1. orthorhombic PrRhCoTl₄ (No. 62): DFT-PBE heat of formation 0.00 eV per atom
2. trigonal Mo₄S₄SeTe₃ (No. 156): rev-vdW-DF2 heat of formation -0.64 eV per atom
3. cubic WCo₂Al (No. 225): MACE-MPA-0 (machine-learned potential) heat of formation -0.20 eV per atom
4. Pb2ZrSnO6 (Amm2): DFT-PBE (remark: doubtful: it includes the strain energy of another functional's geometry) heat of formation -1.93 eV per atom
5. CuSn2ZnO4 (I4mm): PBE+D3(BJ) heat of formation -0.98 eV per atom
6. monoclinic LiCuV₃O₇ (No. 11): PBE+U heat of formation -2.17 eV per atom
7. β-Sn₃N₄ (No. 176): PBEsol+D3 heat of formation 0.11 eV per atom
8. Al3P2As (Pmm2): DFT-PBEsol (remark: doubtful: it includes the strain energy of another functional's geometry) heat of formation -0.52 eV per atom